DFT results

In₂O₃:Br (Ia-3, [Br] = 9.5×10²⁰ cm⁻³, 2.08% of O sites), periodic dopants in charge state q = 0, undoped lattice parameters from r2SCAN, w/o SOC by TASK on r²SCAN geometries (remark: not checked against measurements) → folding-corrected band slope dE/dk at the Fermi surface relative to the undoped band's 1, unfolded spectral weight at the Fermi level 97 %, projection of the band onto Br atoms at the Fermi surface 1.1 %, site-projected band weight at the Fermi surface (replaced atom, before doping) 0.9 %
a-In-Ga-O (cation ratio In:Ga = 1:1), In atom (neighbours O at 2.13, 2.15, 2.16, 2.17, 2.19 and 2.31 Å; nearest metal Ga at 2.95 Å; 2.83 Å from the defect) at interstitial H (charge +1; as a hydroxyl; nearest metals Ga at 2.5 Å, In at 2.6 Å, Ga at 2.6 Å, Ga at 2.7 Å and In at 2.8 Å) by r²SCAN ΔSCF (remark: not checked against measurements; a learned potential made the glass; includes a lasting rearrangement of the glass; without the cell's charged background, about 0.2 eV higher per unit of positive charge) → ΔBE(In 3d) relative to the In mean in the defect-free film 0.32 eV